| Crystal | Symmetry | System | Theory | Remark | Result |
|---|---|---|---|---|---|
| β-Li3N | P63/mmc, #194 | - | GGA-PBEsol | - | harmonic mean of the directional hole effective masses 1.148 m_0 |
| MoW3Se6Te2 | Pmm2, #25 | +2.25% shear strain between [010] and [001] | r²SCAN+rVV10 | - | harmonic mean of the directional hole effective masses 0.599 m_0 |
| Ag2Bi2ZrO4Se2 | I4/mmm | -1.5% biaxial strain in the (001) plane | r²SCAN | - | harmonic mean of the directional hole effective masses 0.550 m_0; median optical transition energy E_med 4.444 eV; strain energy per atom 6.758 meV per atom; average in-plane stress (tensile positive) -4.272 GPa |
| ScGeNO2 | Imma, #74 | - | r²SCAN | - | harmonic mean of the directional hole effective masses 0.722 m_0 |
| Ag2LiPCl6 | R3, #146 | - | WC | doubtful | harmonic mean of the directional hole effective masses 1.414 m_0 |
| Mg2Cd3Te5 | R3m, #160 | - | DFT-LDA | - | harmonic mean of the directional hole effective masses 0.220 m_0 |
| Ga2Tl2S3Se | R3m, #160 | - | r²SCAN+D3(BJ) | - | harmonic mean of the directional hole effective masses 0.175 m_0 |
| Ga2Sc2YN5 | I4/mmm, #139 | - | r²SCAN | - | harmonic mean of the directional hole effective masses 0.331 m_0 |
| LiHTe | Pmc21, #26 | +1.5% biaxial strain in the (100) plane | GGA-PBEsol | - | harmonic mean of the directional hole effective masses 0.560 m_0; strain energy per atom 0.637 meV per atom; average in-plane stress (tensile positive) 0.354 GPa |
| ZrAl2BaO6 | R32, #155 | at 3 GPa | GGA-PBEsol | - | harmonic mean of the directional hole effective masses 1.014 m_0 |
| Mg2ZrSnO6 | R3 | - | GGA-PBEsol | doubtful | harmonic mean of the directional hole effective masses 2.839 m_0 |
| C12H4Cl4S4 | P21/c, #14 | at 4 GPa | r²SCAN+D3(BJ)-ATM | - | harmonic mean of the directional hole effective masses 4.458 m_0 |